Simulation summary

intermediate in the aqueous cleavage of the Si-O bond of Si(OH)2-O in the ring Si(OH)2O(SiH2O) (a cluster model of strained SiO2) by HF with H3O⁺, 3 further explicit waters, etchant at 1 mol/L, its parts already together, associative path; at this point: adduct | B3LYP-D4/C-PCM | Si-O distance (bond to the leaving group): 1.848 Å | Si-F distance (new bond): 1.682 Å | angle between the new bond and the bond to the leaving group: 174 degrees
TS2 (Si–O hydrolysis assisted by H3PO4, SiO2 model cluster Si(OSiH3)F2-OSiH3, aqueous phase), 3 further explicit waters, etchant at 1 mol/L, associative path; at this point: H transfer | B3LYP-D4/C-PCM | Si-O distance (bond to the leaving group): 1.651 Å | magnitude of the imaginary frequency: 350 cm-1
second transition state in the aqueous cleavage of the Si-O bond of Si(CH3)3-OSiH3 (a cluster model of a low-k organosilicate) by NH3, 3 further explicit waters, etchant at 1 mol/L, associative path; at this point: Si-O breaks | B3LYP-D4/C-PCM | Si-O distance (bond to the leaving group): 2.848 Å | magnitude of the imaginary frequency: 75 cm-1
second transition state in the aqueous cleavage of the Si-O bond of Si(OPO(OH)2)(OSiH3)2-OSiH3 (a cluster model of SiO2) by HF, 3 further explicit waters, etchant at 1 mol/L, associative path; at this point: H transfer | B3LYP-D4/C-PCM | Si-O distance (bond to the leaving group): 1.824 Å | magnitude of the imaginary frequency: 544 cm-1
the transition state of the gas-phase reaction Si(CH3)3(OCH3) + SiH(NH2)3 → SiH(CH3)3 + Si(NH2)3(OCH3), singlet path; second reactant: a molecular model of a hydride on nitride; surface modeled: silicon nitride | ωB97X-D3(BJ) | Si-O distance (breaking bond): 1.96 Å | Si-O Mayer bond order (breaking bond): 0.49 | Si-H distance (breaking bond): 1.78 Å | Si-H Mayer bond order (breaking bond): 0.29 | Si-H distance (forming bond): 1.61 Å | Si-H Mayer bond order (forming bond): 0.59
the fourth transition state in the aqueous cleavage of the Si-O bond of SiF3-OSi(OH)2F (a cluster model of SiO2) by water, 3 further explicit waters, in pure water, associative path; at this point: Si-O breaks | B3LYP-D4/C-PCM | Si-O distance (bond to the leaving group): 2.171 Å | magnitude of the imaginary frequency: 120 cm-1
second transition state in the aqueous cleavage of the Si-O bond of Si(CH3)(OH)2-OSiH3 (a cluster model of a low-k organosilicate) by OH⁻, 3 further explicit waters, etchant at 1 mol/L, associative path; at this point: Si-O breaks | B3LYP-D4/C-PCM | Si-O distance (bond to the leaving group): 2.255 Å | magnitude of the imaginary frequency: 173 cm-1
third intermediate in the aqueous cleavage of the Si-O bond of SiF3-OSO2OH (a cluster model of SiO2 in sulfuric acid) by acid hydrolysis with H3O⁺, 3 further explicit waters, etchant at 1 mol/L, associative path; at this point: adduct | B3LYP-D4/C-PCM | Si-O distance (bond to the leaving group): 1.852 Å
first transition state in the aqueous cleavage of the Si-O bond of SiH-O at a corner of the cage Si4O6, whose other corners bear H (a cluster model of hydrogen silsesquioxane) by HF with H3O⁺, 3 further explicit waters, etchant at 1 mol/L, its parts already together, associative path; at this point: Si-F forms and H transfer | B3LYP-D4/C-PCM | Si-O distance (bond to the leaving group): 1.671 Å | magnitude of the imaginary frequency: 137 cm-1 | Si-F distance (forming bond): 2.270 Å | angle between the forming bond and the bond to the leaving group: 83 degrees
third intermediate in the aqueous cleavage of the Si-O bond of SiF3-OB(OH)2 (a cluster model of borosilicate glass) by water (helped by H3PO4), 3 further explicit waters, etchant at 1 mol/L, associative path; at this point: adduct | B3LYP-D4/C-PCM | Si-O distance (bond to the leaving group): 1.954 Å
1st TS of Si-O scission in SiO2 wet etching (etchant HF, water solvent, cluster model SiF3-OSi(OH)F2), 3 further explicit waters, etchant at 1 mol/L, associative path; at this point: Si-F forms and H transfer | B3LYP-D4/C-PCM | Si-O distance (bond to the leaving group): 1.601 Å | magnitude of the imaginary frequency: 140 cm-1 | Si-F distance (forming bond): 2.409 Å | angle between the forming bond and the bond to the leaving group: 80 degrees
the second intermediate in the aqueous cleavage of the Si-O bond of Si(OSiH3)2(NH2)-OSiH3 (a cluster model of silicon oxynitride) by water (helped by H3PO4), 3 further explicit waters, etchant at 1 mol/L, associative path; at this point: adduct | B3LYP-D4/C-PCM | Si-O distance (bond to the leaving group): 1.751 Å
the first transition state in the aqueous cleavage of the Si-O bond of SiH(OH)2-OSiH3 (a cluster model of hydrogen silsesquioxane) by OH⁻, 3 further explicit waters, etchant at 1 mol/L, associative path; at this point: Si-O forms | B3LYP-D4/C-PCM | Si-O distance (bond to the leaving group): 1.678 Å | magnitude of the imaginary frequency: 130 cm-1 | Si-O distance (forming bond): 2.478 Å | angle between the forming bond and the bond to the leaving group: 175 degrees
TS1 structure on the aqueous-phase pathway for Si–O scission of Si(OSiH3)(OH)F-OSiH3 (a molecular model of SiO2) by the HF2⁻ anion, 3 further explicit waters, etchant at 1 mol/L, associative path; at this point: Si-F forms and 2 H transfers | B3LYP-D4/C-PCM | Si-O distance (bond to the leaving group): 1.628 Å | magnitude of the imaginary frequency: 159 cm-1 | Si-F distance (forming bond): 2.295 Å | angle between the forming bond and the bond to the leaving group: 80 degrees
gaseous Si(O)Me⁺, singlet, cation of: methyloxosilicon | ωB97X-D3(BJ) | Si-O distance: 1.485 Å | Si-C distance: 1.822 Å | C-Si-O angle: 180 degrees
third transition state in the aqueous cleavage of the Si-O bond of Si(OH)3-OCH3 (a cluster model of deposited SiO2) by HF2⁻, 3 further explicit waters, etchant at 1 mol/L, associative path; at this point: Si-O breaks | B3LYP-D4/C-PCM | Si-O distance (bond to the leaving group): 2.198 Å | magnitude of the imaginary frequency: 105 cm-1
the first transition state in the aqueous cleavage of the Si-O bond of Si(OH)3-OSi(OH)3 (a cluster model of SiO2) by water, no further explicit waters, etchant at 1 mol/L, associative path; at this point: Si-O forms | B3LYP-D4/C-PCM | Si-O distance (bond to the leaving group): 1.715 Å | magnitude of the imaginary frequency: 75 cm-1 | Si-O distance (forming bond): 1.901 Å | angle between the forming bond and the bond to the leaving group: 84 degrees
second intermediate in the aqueous cleavage of the Si-O bond of SiH2(OSiH3)-OSiH3 (a cluster model of hydrogen silsesquioxane) by HF with H3O⁺, 3 further explicit waters, etchant at 1 mol/L, its parts already together, associative path; at this point: adduct | B3LYP-D4/C-PCM | Si-O distance (bond to the leaving group): 1.660 Å | Si-F distance (new bond): 1.659 Å | angle between the new bond and the bond to the leaving group: 100 degrees
pre-reaction adduct of Si(OCH3)3(CH2CH2CH3) with SiH3NHSiH3 on the gas-phase route to Si(OCH3)2(N(SiH3)2)(CH2CH2CH3) + CH3OH, singlet; second reactant: a molecular model of an imide bridge; surface modeled: silicon nitride | ωB97X-D3(BJ) | Si-O distance (bond that the reaction breaks): 1.65 Å | Si-O Mayer bond order (bond that the reaction breaks): 1.12 | H-N distance (bond that the reaction breaks): 1.02 Å | H-N Mayer bond order (bond that the reaction breaks): 0.89 | Si-N distance (bond that the reaction forms): 3.78 Å | Si-N Mayer bond order (bond that the reaction forms): 0.00
second intermediate along the pathway by which NH3 breaks the Si–O bond of Si(OSiH3)2(OH)-OSiH3 (a cluster representing SiO2) in water, 3 further explicit waters, etchant at 1 mol/L, associative path; at this point: adduct | B3LYP-D4/C-PCM | Si-O distance (bond to the leaving group): 1.728 Å | Si-N distance (new bond): 1.969 Å | angle between the new bond and the bond to the leaving group: 175 degrees
second transition state in the aqueous cleavage of the Si-O bond of Si(OH)2-O in the ring Si(OH)2O(SiH2O)2 (a cluster model of strained SiO2) by acid hydrolysis with H3O⁺, 3 further explicit waters, etchant at 1 mol/L, associative path; at this point: H transfer | B3LYP-D4/C-PCM | Si-O distance (bond to the leaving group): 1.885 Å | magnitude of the imaginary frequency: 558 cm-1
reactant complex of the gas-phase reaction CH3C(O)OH + Si(CH3)(OSiH3)3 → CH4 + Si(OSiH3)3(OC(O)(CH3)), singlet; second reactant: a molecular model of a methyl; surface modeled: a low-k organosilicate | ωB97X-D3(BJ) | Si-O distance (bond that the reaction forms): 3.29 Å | Si-O Mayer bond order (bond that the reaction forms): 0.04
Si(CH3)3(OCH3)···Si(OH)(OSiH3)3 reactant complex on the gas-phase pathway to Si(OH)(CH3)3 + Si(OCH3)(OSiH3)3, singlet; second reactant: a molecular model of a lone silanol; surface modeled: silica | ωB97X-D3(BJ) | Si-O distance (longer bond that the reaction forms): 3.81 Å | Si-O Mayer bond order (longer bond that the reaction forms): 0.00
product complex of the gas-phase reaction Si(OCH3)3(CH2CH2CH3) + B(OH)(OSiH3)2 → Si(OCH3)2(CH2CH2CH3)(OB(OSiH3)2) + CH3OH, singlet; second reactant: a molecular model of boron's hydroxyl; surface modeled: silica | ωB97X-D3(BJ) | Si-O distance (bond that the reaction breaks): 3.57 Å | Si-O Mayer bond order (bond that the reaction breaks): 0.00 | H-O distance (bond that the reaction breaks): 2.65 Å | H-O Mayer bond order (bond that the reaction breaks): 0.00 | Si-O distance (bond that the reaction forms): 1.64 Å | Si-O Mayer bond order (bond that the reaction forms): 1.12